Computed values

calcite-type ScBO3 (R-3c), +1.2% shear strain between [0001] and [1-100] | HSEsol | computed E_gap: 6.3 eV
SnHg2Zn2S5 (Imm2) | MACE-MPA-0 (machine-learned potential) (remark: without LO-TO splitting) | highest Γ-point phonon frequency: 296 cm⁻¹
Ge2As2Te5 (P-3m1), 6 GPa | rev-vdW-DF2 | unit-cell parameter a: 4.036 Å | lattice parameter c: 15.91 Å | mass density: 6.906 g cm⁻³ | average nearest-neighbor distance: 2.846 Å | shortest As–neighbor distance in the first coordination shell: 2.810 Å | longest As–neighbour distance in the first coordination sphere: 2.943 Å; vs measured: Ge2As2Te5 (trigonal, P-3m1) at ambient pressure: a = 4.084, c = 17.01 Å, density 6.3 g/cm³ (X-ray density)
HfTaN2 (P-6m2), on the lattice of HfWN2 | PET-OMat-S (machine-learned potential) | lowest zone-center optical phonon frequency (negative if imaginary): 128.1 cm⁻¹
Zr5TaC4 (P3m1), 3 GPa | PBE | computed E_gap: 0.0 eV
Mg4S2SeTe (R3m) | PBE | hole eff. mass (directional harmonic avg.): 0.469 m_e
Cu5NiSn2 (Pmm2), uniaxial strain ε = -0.8% along [010] | PBE | longest Sn–neighbour distance in the first coordination sphere: 2.816 Å | mean transverse normal strain: 0.260 %
HfZrO4 (Cmmm) | HSEsol | computed E_gap: 5.2 eV
FeMoPSb (P3m1) | MACE-MPA-0 (machine-learned potential) (remark: without LO-TO splitting) | highest Γ-point phonon frequency: 304 cm⁻¹
Ag2TaNbO6 (R3), (11-20)-plane biaxial strain: +0.8% | r2SCAN | perpendicular strain ε_⊥ along the (11-20) normal: -0.802 %
SbMnO3 (I4mm) | rev-vdW-DF2 | unit-cell parameter a: 5.159 Å | lattice parameter c: 9.257 Å | mass density: 6.056 g cm⁻³ | average nearest-neighbor distance: 1.985 Å
Nb2Ge3C5 (R3m), on the lattice of Nb2Si3C5 | revPBE | density of states within about 0.2 eV of the Fermi energy: 0.363 states/eV per atom
TiNbGe2 (Cmmm), under biaxial strain of -1.5% in the (001) plane, other dimensions fixed | r2SCAN | average nearest-neighbor distance: 2.592 Å | shortest Ge–neighbor distance in the first coordination shell: 2.572 Å | longest Ge–neighbour distance in the first coordination sphere: 3.044 Å
BiSbS3, sheet, +6% biaxial strain in its plane | SCAN | computed min. direct gap: 1.238 eV
ferroelectric LiNbO3 (R3c), +1.6% uniaxial strain along [0001] | PBEsol | ε(0): 37; vs measured: unstrained LiNbO3 (R3c): static permittivity 28 (single crystal, along polar axis)
Ba2BiTaO6 (Pmm2), same cell size and shape as Pb2BiTaO6 | rev-vdW-DF2 | average nearest-neighbor distance: 2.122 Å | ⟨d_NN⟩ (Ba site, 6-fold coordination): 2.761 Å
BaCa2As2 (Cmc2_1) | HSE06 | computed min. direct gap: 1.525 eV
Ni3TeO6 (R3) | PBEsol (remark: doubtful: the gap is so narrow that the bands may be inverted) | m_e*: 0.46 m_e
MgCoO2 (Cm), (100)-plane biaxial strain: +1% | PBE | net spin moment: 0.0 Bohr magnetons per atom
NaNi5F12 (Cmmm) | PBE+U | net spin moment: 0.5 Bohr magnetons per atom
ErNbO4 (Cmmm) | MACE-MPA-0 (machine-learned potential) | ΔH_f: -3.2 eV per atom
MoTi4V2N7 (R3m), same cell size and shape as ZrTi4V2N7 | PBE | average nearest-neighbor distance: 2.116 Å | ⟨d_NN⟩ (Mo site, 6-fold coordination): 2.200 Å
ZnBeSeTe (P3m1) | PBE | hole eff. mass (directional harmonic avg.): 0.326 m_e | G_H: 32.51 GPa | E_VRH: 81.73 GPa | c11: 101.3 GPa | c12: 35.94 GPa
cubic AlN (F-43m), (111)-plane biaxial strain: +1% | GW (G0W0 from PBE) | computed E_gap: 4.6 eV; vs measured: unstrained AlN (zincblende, F-43m): band gap 5.4 eV (indirect)
AlB5P6 (P-6m2) | PBE+D3(BJ) | mass density: 2.185 g cm⁻³ | average nearest-neighbor distance: 1.938 Å | unit-cell parameter a: 3.357 Å | lattice parameter c: 20.78 Å | ⟨d_NN⟩ (P site, 3-fold coordination): 1.938 Å
Nb3VC3Si (P3m1), -1% uniaxial strain along [1-100] | PET-OMAD-S (machine-learned potential) | E(ε) − E(0): 0.941 meV atom⁻¹ | σ_uniaxial (tensile > 0): -2.615 GPa
Pt2PdNiSi4 (Pm) | r2SCAN | density of states within about 0.2 eV of the Fermi energy: 0.257 states/eV per atom
Ag3Cu3SnGe (Pmm2) | PBE | ΔH_f: 0.1 eV per atom
Al2InGa3Sb6 (P31m), (0001)-plane biaxial strain: +1.2% | MACE-MPA-0 (machine-learned potential) | volume: 31 Å^3/atom
Nb2V2CN3 (Imm2), +1.5% uniaxial strain along [001] | r2SCAN | density of states within about 0.2 eV of the Fermi energy: 0.499 states/eV per atom | E(ε) − E(0): 3.099 meV atom⁻¹ | σ_uniaxial (tensile > 0): 6.808 GPa
PtPd3Ge4 (Pm) | PBEsol | mass density: 10.48 g cm⁻³ | average nearest-neighbor distance: 2.484 Å | unit-cell parameter a: 5.720 Å | b lattice parameter: 3.619 Å | lattice parameter c: 6.159 Å | cell angle beta (conventional cell): 90.02 °
hcp Cd, uniaxial strain ε = +0.75% along [11-20] | PBEsol | lowest zone-center optical phonon frequency (negative if imaginary): 41.11 cm⁻¹